DFT results

According to r²SCAN, InNi₂Mg₈ (No. 12) has an unscreened Drude plasma frequency ħω_p of 5.04 eV, a lowest of the three principal unscreened plasma energies of 4.53 eV, a lowest plasmon energy ħω_pl of 11.04 eV, a −Re(ε)/Im(ε) at a wavelength of 633 nm of 0.95, an opaque-surface solar absorptance α_sol of 23 % and a visible light transmittance of a 10 nm film of 20 %.

At the r²SCAN level, Ga₂Ni₄Ca (No. 136) shows an unscreened Drude plasma frequency ħω_p of 4.21 eV, a lowest of the three principal unscreened plasma energies of 3.19 eV, a lowest plasmon energy ħω_pl of 14.58 eV, a −Re(ε)/Im(ε) at a wavelength of 633 nm of 0.44, an opaque-surface solar absorptance α_sol of 37 % and a visible light transmittance of a 10 nm film of 27 %.